Calculated properties

Calculations on a two-Si-backed N dangling-bond trap near Si$_3$N$_4$ on polar-face Al$_{0.25}$Ga$_{0.75}$N (1.8 Å into the amorphous Si3N4 from interface 2, the N face, (000-1), of Al0.25Ga0.75N against Si3N4, total charge 0, reaction: N• + H2 → N-H + H) with LC-ωPBE (remark: one path at one site in one model; the dangling bond's spin starts on another atom; not checked against measurements) yield an asymptotic reaction energy (separated reactants to separated products) of -0.33 eV.